When SnPbAg2O4 (P-6m2) is calculated with MACE-MPA-0 (machine-learned potential) (remark: without LO-TO splitting), the top optical phonon is 546 cm-1.

When Hf2Mo3Fe (R-3m) is calculated with SevenNet-l3i5 (machine-learned potential) (remark: without LO-TO splitting), the top optical phonon is 261 cm-1.

We ran PBEsol on Ga2In2PSb3 (R-3m) (remark: without LO-TO splitting) and found that its top optical phonon is 180 cm-1.

We ran SevenNet-l3i5 (machine-learned potential) on Al6RuRh5 (Cmmm) (remark: without LO-TO splitting) and found that its top optical phonon is 393 cm-1.

We ran PET-OMat-S (machine-learned potential) on In2Ti6N (P-3m1) (remark: without LO-TO splitting) and found that its top optical phonon is 547 cm-1.

When MgGaInO4 (R3m) is calculated with PBEsol (remark: without LO-TO splitting), the top optical phonon is 646 cm-1.

When AlCu2AgTe4 (I-42m) is calculated with PBEsol (remark: without LO-TO splitting), the top optical phonon is 304 cm-1.

We ran PBEsol on Ba2TaTiO6 (P4/mmm) (remark: without LO-TO splitting) and found that its top optical phonon is 623 cm-1.

When PtPdSi2 (P4mm) is calculated with MACE-MPA-0 (machine-learned potential) (remark: without LO-TO splitting), the top optical phonon is 353 cm-1.

We ran LDA on α-PbCsCl3 (remark: without LO-TO splitting) and found that its top optical phonon is 184 cm-1.

We ran EAM (force field) on Ni3Mo (P63/mmc) (remark: without LO-TO splitting) and found that its top optical phonon is 288 cm-1.

We ran SevenNet-l3i5 (machine-learned potential) on Ta4Li3CsO12 (Im-3) (remark: without LO-TO splitting) and found that its top optical phonon is 825 cm-1.

We ran PET-OMat-S (machine-learned potential) on SnMg4S2Se3 (R-3m) (remark: without LO-TO splitting) and found that its top optical phonon is 328 cm-1.

When C6H8N2 (P21/c) (at 1.5 GPa) is calculated with rVV10 (remark: without LO-TO splitting), the top optical phonon is 3069 cm-1.

When Mn4AgAl5 (P4/mmm) is calculated with PET-OMat-S (machine-learned potential) (remark: without LO-TO splitting), the top optical phonon is 327 cm-1.

When MgMnRhPt (F-43m) is calculated with HSEsol (remark: without LO-TO splitting), the top optical phonon is 313 cm-1.

When Si2CO6 (C2) ((001) biaxial strain, ε = +1%) is calculated with PBEsol (remark: without LO-TO splitting), the top optical phonon is 1162 cm-1.

We ran PBEsol on LiSeAsS (Cm) (remark: without LO-TO splitting) and found that its top optical phonon is 396 cm-1.

When Cu3PtCo3 (Imm2) is calculated with EAM (force field) (remark: without LO-TO splitting), the top optical phonon is 292 cm-1.

When TiTa2Mo (F-43m) is calculated with PET-OMat-S (machine-learned potential) (remark: without LO-TO splitting), the top optical phonon is 213 cm-1.

When BaAgGa2 (Cmcm) is calculated with PBEsol (remark: without LO-TO splitting), the top optical phonon is 184 cm-1.

We ran MACE-MPA-0 (machine-learned potential) on Sn3InNi3 (Cm) (remark: without LO-TO splitting) and found that its top optical phonon is 227 cm-1.

When MgMn2PbO6 (R3) is calculated with MACE-MPA-0 (machine-learned potential) (remark: doubtful: this method may have relaxed the cell to another structure than the given one; without LO-TO splitting), the top optical phonon is 465 cm-1.

We ran HSE06+D3(BJ) on C5H6O2 (P21/c) (at 3 GPa) (remark: without LO-TO splitting) and found that its top optical phonon is 3270 cm-1.

When C5H9I4Hg2NO2 (P1) is calculated with SevenNet-0+D3(BJ) (machine-learned potential) (remark: without LO-TO splitting), the top optical phonon is 3262 cm-1.

We ran PET-MAD-S 1.6 (machine-learned potential) on Nb2P3 (Cmcm) (remark: without LO-TO splitting) and found that its top optical phonon is 376 cm-1.

We ran MACE-MPA-0 (machine-learned potential) on Pr2O2Te (P-3m1) (remark: without LO-TO splitting) and found that its top optical phonon is 332 cm-1.

We ran PET-OMat-S (machine-learned potential) on Ga2CdS2Se2 (P1) (remark: without LO-TO splitting) and found that its top optical phonon is 323 cm-1.

We ran SevenNet-l3i5 (machine-learned potential) on Ca2PtCuAl4 (Amm2) (remark: without LO-TO splitting) and found that its top optical phonon is 295 cm-1.

When ZnPb4Se4Te (P3m1) is calculated with PET-OMAD-S (machine-learned potential) (remark: without LO-TO splitting), the top optical phonon is 239 cm-1.

We ran PET-OMat-S (machine-learned potential) on MnFe2Pt2Pd5 (P4mm) (remark: without LO-TO splitting) and found that its top optical phonon is 245 cm-1.

We ran PET-OMat-S (machine-learned potential) on Pb5Sn2Si (Pmm2) (remark: without LO-TO splitting) and found that its top optical phonon is 270 cm-1.